Calculated properties

- zinc blende ZnTe, H(i)–H(i) center, charge 0, nearly D2d symmetry, local vibrational mode: the 3rd highest of 4, mainly a rattling of the whole H2 molecule: PBEsol at r2SCAN's lattice harmonic vibrational frequency (64-site supercell, single k-point) 500 cm-1
- silicon nitride Si-N scission by HF2⁻ with NH4⁺ (aqueous, cluster model Si(NH2)(OH)2-NHSiH3), 3 extra explicit water molecules, etchant 1 M with components pre-complexed, second non-lowest alternative, associative route: ωB97M-V/SMD//B3LYP-D4 (remark: this method missed its lab check; ωB97M-V's Si-N barriers are far below those from measured etch rates) effective activation Gibbs energy at 25 °C (maximum rise above the lowest preceding minimum, reactants included) 61.3 kJ/mol
- diamond cubic Si (Fd-3m), Zn on Si's site next to interstitial C, net spin 1 μB at charge +1 and 0 μB at charge 0: HISS + one-dimensional multiphonon theory with HSE06 coupling (remark: it has rearranged away from the named sites; the same atoms are lower as another defect; such values missed their lab check badly, and real capture can be far faster) hole-capture cross section of the 0 charge state at 300 K, direct multiphonon process 3.9e-18 cm²
- the reaction CHCN* → CH* + CN* on Al-terminated NiAl(100): optB88-vdW//rev-vdW-DF2 (remark: the same calculation in rev-vdW-DF2 missed its lab check) energy barrier for the surface reaction from the adsorbed initial state 1.72 eV